- Rb2AgBiCl6(100) (No. 87), film 11.0 angstroms in thickness: HISS electron affinity (EA) 3.5 eV